Simulation summary

zinc blende ZnS, $\mathrm{V_{Zn}}$-$\mathrm{Be_{Zn}}$ complex, lowest-energy structure on the migration pathway; r2SCAN (remark: not checked against measurements); relaxation volume (charge -2, Fermi level at the valence band top): -19.6 Å³; relaxation volume (charge -2, Fermi level at the conduction band bottom): -38.4 Å³
BN (space group F-43m), interstitial Al, in the lowest form on its migration path; r2SCAN (remark: not checked against measurements); relaxation volume (charge +3, Fermi level at the valence band top): 16.4 Å³; relaxation volume (charge +3, Fermi level at the conduction band bottom): 18.0 Å³
IrAl (space group Pm-3m, cubic), $\mathrm{Br_{i}}$, ground-state configuration, Br adjacent to 2 Al and 4 Ir; r2SCAN (remark: the real crystal is probably full of vacancies, unlike this ideal one; rough, from a coarse k-mesh); relaxation volume: 33.5 Å³
β-gallia, $\mathrm{Sn_{Ga}}$-$\mathrm{C_{O}}$ complex, ground-state configuration in each charge state; HSE06 (remark: not checked against measurements); relaxation volume (charge +1, Fermi level at the valence band top): 11.1 Å³; relaxation volume (charge +1, Fermi level at the conduction band bottom): 18.6 Å³; slope of the formation energy with tensile biaxial strain in the (001) plane (charge +1, Fermi level at the valence band top): -346 meV/%; slope of the formation energy with tensile strain under uniaxial stress along [100] (charge +1, Fermi level at the valence band top): -131 meV/%
monoclinic HfO2 (space group P21/c), S on O's site next to Sc on Hf's site, in its lowest form at each charge; r2SCAN (remark: not checked against measurements); relaxation volume (charge -1, Fermi level at the valence band top): 5.1 Å³; relaxation volume (charge -1, Fermi level at the conduction band bottom): 4.3 Å³; slope of the formation energy with tensile biaxial strain in the (001) plane (charge -1, Fermi level at the valence band top): -284 meV/%; slope of the formation energy with tensile strain under uniaxial stress along [100] (charge -1, Fermi level at the valence band top): -53 meV/%
wurtzite gallium mononitride (space group P6$_3$mc, hexagonal), $\mathrm{N_{i}}$-$\mathrm{S_{N}}$ complex, ground-state configuration in each charge state; HSE06 (remark: not checked against measurements); relaxation volume (charge 0): 20.5 Å³; slope of the formation energy with tensile biaxial strain in the (001) plane (charge 0): -405 meV/%; slope of the formation energy with tensile strain under uniaxial stress along [100] (charge 0, minimum over orientations): -182 meV/%; slope of the formation energy with tensile strain under uniaxial stress along [100] (charge 0, maximum over orientations): -49 meV/%
alpha-aluminium oxide, $\mathrm{Tc_{Al}}$, ground-state configuration in each charge state; HSE06 (remark: not checked against measurements); relaxation volume (charge -1, Fermi level at the valence band top): 9.4 Å³; relaxation volume (charge -1, Fermi level at the conduction band bottom): 1.2 Å³
Al$_8$Mo$_3$ (space group C2/m, monoclinic), $\mathrm{V_{Al}}$-$\mathrm{O_{i}}$ complex, Al(4i) vacancy, first neighbor Mo at 2.55 Å, β = 101°; r2SCAN; relaxation volume (220-site supercell): -2.0 Å³; distance from the defect atom to the nearest Al atom: 1.78 Å; distance from the O defect atom to the center of the vacant site: 1.51 Å